* zinc blende SiGe [F-43m]: PBE energy relative to the R-3m structure 8.11 meV/atom
* gallium monophosphide (GaP) [P-6m2]: WC (remark: doubtful: it includes the strain energy of another functional's geometry) energy relative to the R-3m structure 359.5 meV/atom